DFT results

Calculations on an O atom (bonded to 2 In, 1 Ga and 1 Zn at 1.90 to 2.25 Å) in amorphous InGaZnO4 cooled from the melt at 270 K/ps (defect-free quenched configuration #8) with r2SCAN with semicore states (remark: such values missed their lab check; a learned potential made the glass) yield a ¹⁷O quadrupolar coupling constant C_Q of 3.77 MHz.
Calculations on the 180° domain wall on the (10-10) plane in wurtzite InN (zigzag IDB*, +4% biaxial strain in the c-plane) with r2SCAN+rVV10 (remark: one structure has almost no gap) yield a ⟨d(In)⟩ in the domain interior of 2.195 Å, a mean bond length d_av of In in the domain-wall layer of 2.196 Å and a mean bond length l_av of In at the top of the barrier to domain-wall motion of 2.225 Å.
With ωB97M-V/SMD//B3LYP-D4, we obtain for the aqueous cleavage of the Si-O bond of Si(OH)2-O in the ring Si(OH)2O(Si(OH)2O) (a cluster model of strained SiO2) by OH⁻ (3 additional explicit waters, etchant concentration 1 mol/L, associative mechanism, alternative to the lowest-energy path located) (remark: this method missed its lab check) a Gibbs free energy barrier at 25 °C (largest rise from the reactants or any preceding minimum) of 47.0 kJ/mol.
With DFT-PBEsol, we obtain for yttrium-doped HfO2 in the polar Pca2_1 phase, Y on 6.25% of cation sites with compensating V_O on 1.56% of O sites (biaxially strained (-3%) (111) film, one Hf30Y2O63 special quasi-random supercell, monodomain state, direction 1 the long axis and direction 3 the polar axis, with P measured from fluorite) (remark: not checked against measurements) an elastic stiffness constant C44 of 85 GPa, an elastic stiffness constant C55 of 85 GPa and an elastic stiffness constant C66 of 126 GPa.
With HSE06 (relaxed in HSE06), we obtain for hydrogen interstitial defect in a-Ga-Zn-O, Ga/Zn = 1/1 (162-atom model no. 2) (remark: a learned potential made the glass; not checked against measurements; the RPA puts such levels lower in energy; corrected for the glass's own relaxation) a depth of the (+1/-1) level below the conduction band edge with each charge state at its most stable site and only the hydride counted at -1 of -0.08 eV and a (+1/-1) charge transition level below the conduction band minimum, between the most stable site of each charge state of -0.04 eV.
With ωB97M-V//ωB97X-D3(BJ), we obtain for gaseous InMe(dmae) (name: (2-dimethylaminoethoxo)(methyl)indium) (remark: not checked against measurements) an ionization energy without geometry relaxation of 6.55 eV, an IE_ad of 5.46 eV, an EA (vertical) of 0.72 eV, an EA_ad of 1.32 eV and an anion VDE of 1.77 eV.
Calculations on zirconium thallium carbide MAX phase (r2SCAN-relaxed structure) with HSE06 + Boltzmann transport with a constant relaxation time (remark: the same calculation in r2SCAN missed its lab check on Hall coefficients for a constant mean free path; so anisotropic that a polycrystal's value can lie far from the mean) yield a normal Hall coefficient at 295 K (low field along a, negative for n-type conduction) of 4.42 ×10⁻¹⁰ m³/C, a low-field ordinary R_H (295 K, H ∥ c) of 2.96 ×10⁻¹⁰ m³/C and an ordinary ⟨R_H⟩ (295 K, B → 0, orientation average) of 3.93 ×10⁻¹⁰ m³/C.
Calculations on the gas-phase ion-pair formation e⁻ + Mo(NtBu)2Me2 → Mo(NtBu)Me2⁻ + NtBu⁺ (rearranged) + e⁻ with PBE0-D3(BJ)//ωB97X-D3(BJ) (remark: not checked against measurements; a ground state's spin is unsure) yield a 0 K thermochemical threshold energy of 10.26 eV.
With r2SCAN+rVV10, we obtain for a full inhibitor layer of (dimethylamino)dimethyl(3,3,3-trifluoropropyl)silane (bound by SiMe2(C2H4CF3)(NMe2) + H* → SiC5H10F3* + C2H7N) on methyl-functionalized amorphous SiO2 (model of SiOCH) with 2.8 Si-CH3/nm² and 1.4 OH/nm² (supercell area 1.45 nm², surface density 0.7 molecules per nm²) (remark: another form might fill its gaps; one patch of a glass that a learned potential made; the slab may have a lower form) a van der Waals surface coverage of 0.30, a largest pinhole diameter of 8.3 Å and a mean z_top of the molecules above the surface of 3.5 Å.
With HSE06 ΔSCF on r2SCAN geometries, we obtain for an In atom (neighbours O at 2.07, 2.11, 2.12, 2.16 and 2.16 Å; nearest metal Zn at 2.99 Å; 2.58 Å from the defect) at interstitial H (charge +1; as a hydroxyl; nearest metals Zn at 2.5 Å, Zn at 2.6 Å, In at 2.6 Å, In at 2.6 Å and Zn at 2.8 Å) in amorphous InZnO_x (In/Zn = 1/2) (remark: not checked against measurements; a learned potential made the glass; without the cell's charged background, about 0.2 eV higher per unit of positive charge) an In 3d binding energy relative to the average for indium in the defect-free film of 0.07 eV.
Calculations on a Ta dopant on a Ge site (TaGe) in α-germanium monoselenide (chemical potentials referenced to the elemental phases) with r2SCAN+rVV10 with HSE06 band edges (remark: not checked against measurements) yield a formation energy with the Fermi level at midgap of 1.10 eV and a stable charge state q at midgap E_F of 0.00 e.
With LAK on r2SCAN geometries, we obtain for a Zn atom (bonded to 4 O; 3.84 Å from the defect) at an O vacancy (charge +2; the missing O was bonded to 1 Ga and 2 Zn; nearest metals Zn at 2.5 Å, Zn at 2.5 Å, Ga at 2.9 Å, Ga at 3.1 Å and Ga at 3.4 Å) in amorphous GaZnO_x (Ga/Zn = 1/2) (remark: such values missed their lab check; a learned potential made the glass; includes a lasting rearrangement of the glass) a ⁶⁷Zn quadrupolar coupling constant C_Q of -25.7 MHz.
Calculations on Au3Cd in Pm-3m (r2SCAN-relaxed structure) with DFT-HSE06 yield an average Fermi velocity of 15.5 ×10⁵ m/s.
With optB88-vdW//rev-vdW-DF2, we obtain for the reaction CHCHC(CHC)CHCH* → CHCHC(CHC)CHC* + H* on Co(0001) (remark: not checked against measurements) a reaction energy with each species adsorbed separately of 0.01 eV.
Calculations on a proton bound to O at the 180° domain wall on (11-20) in R3c LiTaO3 (the Y wall, charge +1, defect at (0.25, 0.625, 0.875) of the non-polar parent's rhombohedral cell, one defect per 81 Å² of wall) with LDA on r2SCAN+rVV10 geometries (remark: not checked against measurements) yield an energy barrier for moving the defect-free domain wall over the same wall area of 0.126 eV.
With rev-vdW-DF2, we obtain for surface decomposition of CH3C(CH2)NH* to CH3C(CH2)N* + H* on the Si termination of NiSi2(111) a d(N–H) at the transition state for the bond being cleaved of 1.50 Å, a transition-state imaginary-mode wavenumber with immobile slab atoms, sign dropped of 1389 cm⁻¹, a transition-state net Bader charge of the adsorbate of -1.29 e and a zero-point energy correction to the forward activation energy of -0.21 eV.